Computed values

## bare W(110) surface, tricarbonyl(trimethylenemethane)ruthenium adsorbed on a full inhibitor layer of pyridine (bound by pyridine → C5H4N* + ½ H2; 4.7 per nm²), less one molecule per cell,, 1.48 nm² cell
transition-state theory on r²SCAN+rVV10 results
remark: not checked against measurements; with estimated vibrations
Arrhenius activation energy of molecular desorption (250 °C): 0.73 eV
log10 of the prefactor of molecular desorption in s⁻¹ (250 °C): 17.6
log10 of the rate constant of molecular desorption in s⁻¹ (150 °C): 8.8
log10 of the rate constant of molecular desorption in s⁻¹ (250 °C): 10.5
log10 of the rate constant of molecular desorption in s⁻¹ (350 °C): 11.6

## V_O with added F near the a-HfO<sub>2</sub>/a-InGaZn<sub>4</sub>O<sub>7</sub> interface, 0.9 Å into the amorphous InGaZn4O7 from interface 2
HISS results
remark: one site in one model; shallow levels aren't counted
stable charge across the gap of amorphous InGaZn4O7: 1 e

## [Y(OH)<sub>2</sub>(H<sub>2</sub>O)<sub>5</sub>]⁺ dissolved in water, capped octahedral, singlet
B3LYP-D4/C-PCM with no outer waters results
shortest bond length from Y to hydroxide: 2.167 Å
longest bond length from Y to hydroxide: 2.180 Å
shortest bond length from Y to water: 2.429 Å
longest bond length from Y to water: 2.478 Å

## bond-breaking attack of aqueous HF<sub>2</sub>⁻ on the Si–Cl bond of a Si(OSiH<sub>3</sub>)<sub>2</sub>(OH)-Cl cluster modeling a residual Cl impurity in SiO<sub>2</sub>, 3 further explicit waters, etchant at 1 mol/L, direct path with no adduct
r²SCAN-D4/SMD//B3LYP-D4 results
remark: this method missed its lab check
Gibbs energy barrier at 25 °C (largest rise from the reactants or any minimum reached first): 35.4 kJ/mol
log10 of the Eyring rate per bond in s⁻¹ (25 °C, 1 mol/L of etchant): 6.6

## atomic Cl on Cl-precovered Mo(110) (5.3 Cl/nm²), 1.12 nm² cell
optB88-vdW//rev-vdW-DF2 results
remark: the same calculation in rev-vdW-DF2 missed its lab check on clean surfaces; the layer rearranges into a higher form than its reference, and a lower one may exist
adsorption energy (negative if bound): -3.84 eV
change in adsorption energy from the clean surface (positive if weaker): 0.53 eV

## alpha-GaN, diffusion of interstitial Ru, path: the lowest for long-range travel within one plane, charge +2
r²SCAN results
remark: a change of spin could lower the barrier; it may have changed its form; not checked against measurements
migration barrier at a hydrostatic volume change of -1.5%: 2.426 eV
migration barrier at a hydrostatic volume change of +1.5%: 2.127 eV
migration barrier at -2% biaxial strain in the (001) plane: 2.301 eV
migration barrier at +2% biaxial strain in the (001) plane: 2.134 eV
migration barrier at -1% strain under uniaxial stress along [100] in the most favourable orientation: 2.236 eV
migration barrier at +1% strain under uniaxial stress along [100] in the most favourable orientation: 2.232 eV

## alpha-Al<sub>2</sub>O<sub>3</sub>, Al vacancy next to substitutional C on the Al site, charge 0, spin 1, about C1 symmetry, nucleus: O with 3 Al at 1.87 to 1.99 Å, with the most spin
HSE06 results
remark: the ground state is unsure
isotropic ¹⁷O hyperfine coupling a: -26.3 MHz
axial ¹⁷O hyperfine coupling b (A∥ = a + 2b): -61.1 MHz
quadrupole coupling eQVzz/h of ¹⁷O: -12.7 MHz
field-gradient asymmetry η: 0.22
net spin on the atom (in its Voronoi cell): 0.787 electrons
net s spin on the atom (in its PAW sphere): 0.012 electrons

## wurtzite AlN with 16.7% Zn and 8.33% Ta on the cation sublattice, stress-free, one quasi-random Al36Zn8Ta4N48 cell, uniform polarization reversal through the layered hexagonal structure
PBEsol results
remark: the same calculation in r2SCAN+rVV10 missed its lab check; real films switch at far lower fields
intrinsic coercive field from the path's steepest slope (forward): 22.3 MV/cm
intrinsic coercive field from the path's steepest slope (backward): 21.9 MV/cm

## a (001) superlattice of rutile TiO2 and GeO2, 2 and 2 cation planes in turn, stress-free, space group P-421m, the ideal rutile cell's axes a ≤ b
PBEsol results
remark: not checked against measurements
lattice constant a: 4.495 Å
lattice constant b: 4.495 Å
lattice constant c: 2.938 Å
volume per formula unit: 29.68 Å³

## wurtzite AlN with 4.17% Sr and 4.17% Ti on the cation sublattice, stress-free, one quasi-random Al44Sr2Ti2N48 cell, single domain
LDA results
remark: not checked against measurements
piezoelectric constant e33: 1.78 C/m²
piezoelectric constant e31: -0.59 C/m²
piezoelectric constant e15: -0.38 C/m²
piezoelectric constant e31,f of a clamped film: -1.24 C/m²

## low-density amorphous InGaZnO<sub>4</sub> (4.75 g/cm³), O atom (neighbours Zn at 1.92 Å (which has 4 O), In at 2.04 Å (4 O), In at 2.11 Å (5 O); 3.0 Å from the defect) at an O vacancy (charge 0; the missing O was bonded to 2 In and 1 Ga; nearest metals Ga at 1.6 Å, In at 1.8 Å, In at 2.4 Å, Ga at 3.4 Å and In at 3.6 Å)
r²SCAN results
remark: not checked against measurements; a learned potential made the glass; with the core hole its sign may differ
initial-state O 1s binding-energy shift (relative to its element's mean in the defect-free film): 0.13 eV
initial-state O 1s binding-energy shift (relative to the same atom without the defect): 0.35 eV

## acac loss from adsorbed SiIOC(CH<sub>3</sub>)(CHC(CH<sub>3</sub>)(O)), giving acac* + SiI*, on Co/Si-terminated CoSi(100), acac: acetylacetonate
rev-vdW-DF2 results
remark: this method missed its lab check; close to its periodic image, so may depend on the cell's size; the saddle has no imaginary mode on a rigid slab; the barrier may be too low, as DFT didn't follow the whole path
activation barrier from the adsorbed reactant: 0.92 eV

## iodine abstraction from adsorbed Al(N(CH<sub>3</sub>)<sub>2</sub>)2I by the aluminum-terminated (110) face of gamma-TiAl to leave Al(N(CH<sub>3</sub>)<sub>2</sub>)2 and I on the surface
harmonic transition-state theory on rev-vdW-DF2 results
remark: this method missed its lab check on barriers
log10 of the forward rate constant in s⁻¹ (200 °C): 10.3
log10 of the forward rate constant in s⁻¹ (300 °C): 10.7
log10 of the forward rate constant in s⁻¹ (400 °C): 11.0
log10 of the backward rate constant in s⁻¹ (300 °C, per site at unit coverages): 11.0
log10 of the reaction probability per collision from the gas (300 °C): 0.0

## pristine monoclinic HfO<sub>2</sub>(-111), C atom (in C3H9Si; bonded to 3 H and Si; one of 3 alike) of the adsorbed product of the step SiMe3(NMe2) → SiMe3* + NMe2*, coverage 0.76 per nm²
r²SCAN+rVV10 results
remark: the product may have lower forms
shortest bond length C-H: 1.09 Å
longest bond length C-H: 1.10 Å
bond length C-Si: 1.87 Å
height above the adsorbate-free surface's top heavy atom: 2.6 Å

## interstitial H atom near the interface of Al<sub>0.25</sub>Ga<sub>0.75</sub>N strained in-plane to GaN(0001), 5.0 Å into the Al0.25Ga0.75N from interface 1, the Ga face, (0001), of GaN against Al0.25Ga0.75N, bonded to 1 Ga + 1 N at charge +1, bonded to 1 Al + 2 Ga at charge -1
HSE06 results
remark: one site in one model; one charge is only metastable; this method missed its lab check; includes rebonding
vertical level above valence band of GaN (charge 0 to +1): 0.08 eV
relaxation energy after the vertical transition (charge 0 to +1): 3.60 eV
mass-weighted displacement ΔQ between the charge states (+1/0): 6.9 amu^½ Å

## amorphous Si<sub>3</sub>N<sub>4</sub>, surface groups: 4.3 NH<sub>2</sub>/nm² + 4.3 NH/nm², reaction [C5H7O2]* + HfCp2Cl2 → Cl* + [C5H7O2]Hf(C5H5)2Cl (HfCp2Cl2 = dichlorobis(cyclopentadienyl)hafnium) at a full inhibitor layer of acetylacetone (enol) (bound by Hacac + NH2* → C5H7O2* + NH3; 3.4 per nm²), less one molecule per cell,, 1.16 nm² cell
r²SCAN+rVV10 results
remark: not checked against measurements; a spectator ligand has slipped on or left its metal; its edge-sharing tetrahedra may be unusually reactive; one patch of a glass that a learned potential made; the slab has a lower form
reaction energy (from the separated reactants to the adsorbed products): -0.39 eV